Within DFT (r2SCAN), LaRh3Si7 [R-3c, No. 167] is found to have a number of electrons in occupied 3p states per Si atom of 2.6 and a centroid of the occupied Si 3p PDOS (E_F = 0) of -4.75 eV.
Cs3YAc2Se6 [C2/m, No. 12] was studied in r2SCAN+rVV10, where its number of electrons in occupied 5p states per Cs atom equals 6.0, its mean energy of the filled cesium 5p states measured from the valence band edge equals -7.85 eV, its number of electrons in occupied 4d states per Y atom equals 1.7, its number of electrons in occupied 6d states per Ac atom equals 1.8, its number of electrons in occupied 5f states per Ac atom equals 0.5 and its mean energy of the filled actinium 5f states measured from the valence band edge equals -2.01 eV.
LaGa2Br5 [C2/c] was studied in r2SCAN+rVV10, where its number of electrons in occupied 5d states per La atom equals 1.6, its number of electrons in occupied 4f states per La atom equals 0.2, its mean energy of the filled lanthanum 4f states measured from the valence band edge equals -2.16 eV, its number of electrons in occupied 4s states per Ga atom equals 1.9, its mean energy of the filled gallium 4s states measured from the valence band edge equals -3.31 eV and its number of electrons in occupied 4p states per Ga atom equals 1.0.
Within r2SCAN+U, CdMn2TiO6 [R3] is found to have a number of electrons in occupied 4d states per Cd atom of 9.9, a mean energy of the filled cadmium 4d states measured from the valence band edge of -7.68 eV, a number of electrons in occupied 3d states per Mn atom of 5.0, a mean energy of the filled manganese 3d states measured from the valence band edge of -3.81 eV, a number of electrons in occupied 3d states per Ti atom of 1.9 and a mean energy of the filled titanium 3d states measured from the valence band edge of -4.30 eV.
Within DFT (r2SCAN), FeCo2Pt6 [Fmmm, No. 69] is found to have a number of electrons in occupied 3d states per Fe atom of 6.4, a centroid of the occupied Fe 3d PDOS (E_F = 0) of -3.80 eV, a number of electrons in occupied 3d states per Co atom of 7.6, a centroid of the occupied Co 3d PDOS (E_F = 0) of -2.60 eV, a number of electrons in occupied 5d states per Pt atom of 9.0 and a centroid of the occupied Pt 5d PDOS (E_F = 0) of -3.44 eV.
Ba2NiCuAs2 [P-6m2, No. 187] was studied in DFT (r2SCAN), where its number of electrons in occupied 5p states per Ba atom equals 6.0, its centroid of the occupied Ba 5p PDOS (E_F = 0) equals -13.43 eV, its number of electrons in occupied 3d states per Ni atom equals 9.0, its centroid of the occupied Ni 3d PDOS (E_F = 0) equals -1.18 eV, its number of electrons in occupied 3d states per Cu atom equals 9.8 and its centroid of the occupied Cu 3d PDOS (E_F = 0) equals -2.76 eV.
GdRh3C [Pm-3m] was studied in DFT (r2SCAN), where its number of electrons in occupied 2p states per C atom equals 3.1 and its centroid of the occupied C 2p PDOS (E_F = 0) equals -5.87 eV.
Within DFT (r2SCAN), Zr4PdAg [Cmmm, No. 65] is found to have a number of electrons in occupied 4d states per Zr atom of 3.1, a centroid of the occupied Zr 4d PDOS (E_F = 0) of -1.50 eV, a number of electrons in occupied 4d states per Pd atom of 9.3, a centroid of the occupied Pd 4d PDOS (E_F = 0) of -3.35 eV, a number of electrons in occupied 4d states per Ag atom of 9.7 and a centroid of the occupied Ag 4d PDOS (E_F = 0) of -5.52 eV.
Y2IrPt3Ge4 [P-4m2] was studied in DFT (r2SCAN), where its number of electrons in occupied 4s states per Ge atom equals 1.4, its centroid of the occupied Ge 4s PDOS (E_F = 0) equals -9.54 eV, its number of electrons in occupied 4p states per Ge atom equals 2.9 and its centroid of the occupied Ge 4p PDOS (E_F = 0) equals -4.30 eV.
Within r2SCAN+rVV10, GaHSe [Cm] is found to have a number of electrons in occupied 4s states per Ga atom of 1.1, a mean energy of the filled gallium 4s states measured from the valence band edge of -6.26 eV, a number of electrons in occupied 4p states per Ga atom of 1.8, a number of electrons in occupied 1s states per H atom of 1.0, a mean energy of the filled hydrogen 1s states measured from the valence band edge of -5.12 eV and a number of electrons in occupied 4p states per Se atom of 4.4.
La2NiIr2 [Immm, No. 71] was studied in DFT (r2SCAN), where its number of electrons in occupied 5d states per La atom equals 2.2, its centroid of the occupied La 5d PDOS (E_F = 0) equals -2.70 eV, its number of electrons in occupied 4f states per La atom equals 0.2, its centroid of the occupied La 4f PDOS (E_F = 0) equals -2.05 eV, its number of electrons in occupied 3d states per Ni atom equals 8.8 and its centroid of the occupied Ni 3d PDOS (E_F = 0) equals -1.58 eV.
SrPd2P3 [P21/c, No. 14] was studied in DFT (r2SCAN), where its number of electrons in occupied 4d states per Pd atom equals 9.1, its mean energy of the filled palladium 4d states measured from the valence band edge equals -3.53 eV, its number of electrons in occupied 3p states per P atom equals 3.8 and its mean energy of the filled phosphorus 3p states measured from the valence band edge equals -3.47 eV.
Ta2PtTe7 [C2/m] was studied in r2SCAN+rVV10, where its number of electrons in occupied 5d states per Pt atom equals 8.8, its centroid of the occupied Pt 5d PDOS (E_F = 0) equals -4.33 eV, its number of electrons in occupied 5d states per Ta atom equals 4.0, its centroid of the occupied Ta 5d PDOS (E_F = 0) equals -3.03 eV, its number of electrons in occupied 5s states per Te atom equals 1.8 and its centroid of the occupied Te 5s PDOS (E_F = 0) equals -11.64 eV.
Within DFT (r2SCAN), Yb7Co4InGe12 [P4/m, No. 83] is found to have a number of electrons in occupied 5s states per In atom of 0.9, a centroid of the occupied In 5s PDOS (E_F = 0) of -5.83 eV, a number of electrons in occupied 5p states per In atom of 1.9, a centroid of the occupied In 5p PDOS (E_F = 0) of -2.67 eV, a number of electrons in occupied 4s states per Ge atom of 1.3 and a centroid of the occupied Ge 4s PDOS (E_F = 0) of -8.68 eV.
ordered ScOI0.5Br0.5 [C2/m, No. 12] was studied in r2SCAN+rVV10, where its number of electrons in occupied 4p states per Br atom equals 5.4 and its mean energy of the filled bromine 4p states measured from the valence band edge equals -2.12 eV.
Ba2Ga2Al3 [C2/m, No. 12] was studied in DFT (r2SCAN), where its number of electrons in occupied 5p states per Ba atom equals 6.0, its centroid of the occupied Ba 5p PDOS (E_F = 0) equals -13.69 eV, its number of electrons in occupied 4s states per Ga atom equals 1.3, its centroid of the occupied Ga 4s PDOS (E_F = 0) equals -5.87 eV, its number of electrons in occupied 4p states per Ga atom equals 2.5 and its centroid of the occupied Ga 4p PDOS (E_F = 0) equals -2.12 eV.
Ta4Pd3Te16 [C2/m, No. 12] was studied in r2SCAN+rVV10, where its number of electrons in occupied 5p states per Te atom equals 4.1 and its centroid of the occupied Te 5p PDOS (E_F = 0) equals -3.17 eV.
Within DFT (r2SCAN), FePd2Pt2 [I4/mmm, No. 139] is found to have a number of electrons in occupied 3d states per Fe atom of 6.4, a centroid of the occupied Fe 3d PDOS (E_F = 0) of -3.54 eV, a number of electrons in occupied 4d states per Pd atom of 9.3, a centroid of the occupied Pd 4d PDOS (E_F = 0) of -2.46 eV, a number of electrons in occupied 5d states per Pt atom of 9.0 and a centroid of the occupied Pt 5d PDOS (E_F = 0) of -3.42 eV.
Ti3Co4Ge2Si2 [Immm, No. 71] was studied in DFT (r2SCAN), where its number of electrons in occupied 4p states per Ge atom equals 3.2, its centroid of the occupied Ge 4p PDOS (E_F = 0) equals -3.59 eV, its number of electrons in occupied 3p states per Si atom equals 3.1 and its centroid of the occupied Si 3p PDOS (E_F = 0) equals -4.08 eV.
Within DFT (r2SCAN), BaCaPb [Pnma] is found to have a number of electrons in occupied 5p states per Ba atom of 6.0, a mean energy of the filled barium 5p states measured from the valence band edge of -14.02 eV, a number of electrons in occupied 6s states per Pb atom of 1.8, a mean energy of the filled lead 6s states measured from the valence band edge of -7.75 eV, a number of electrons in occupied 6p states per Pb atom of 4.5 and a mean energy of the filled lead 6p states measured from the valence band edge of -0.87 eV.
Ba4TeI4 [C2/m, No. 12] was studied in r2SCAN+rVV10, where its number of electrons in occupied 5p states per I atom equals 5.7 and its centroid of the occupied I 5p PDOS (E_F = 0) equals -5.09 eV.
ordered SrCu2Sb0.5As1.5 [P-4m2, No. 115] was studied in DFT (r2SCAN), where its number of electrons in occupied 3d states per Cu atom equals 9.8, its centroid of the occupied Cu 3d PDOS (E_F = 0) equals -3.08 eV, its number of electrons in occupied 5s states per Sb atom equals 1.8, its centroid of the occupied Sb 5s PDOS (E_F = 0) equals -9.60 eV, its number of electrons in occupied 5p states per Sb atom equals 3.8 and its centroid of the occupied Sb 5p PDOS (E_F = 0) equals -3.67 eV.
Ce6Os2Pb [C2/m, No. 12] was studied in DFT (r2SCAN), where its number of electrons in occupied 5d states per Ce atom equals 2.4, its centroid of the occupied Ce 5d PDOS (E_F = 0) equals -1.91 eV, its number of electrons in occupied 4f states per Ce atom equals 1.1, its centroid of the occupied Ce 4f PDOS (E_F = 0) equals -0.62 eV, its number of electrons in occupied 5d states per Os atom equals 6.8 and its centroid of the occupied Os 5d PDOS (E_F = 0) equals -2.43 eV.
Within DFT (r2SCAN), Hf2Ni2Ga [P4/mbm, No. 127] is found to have a number of electrons in occupied 4p states per Ga atom of 2.5 and a centroid of the occupied Ga 4p PDOS (E_F = 0) of -2.98 eV.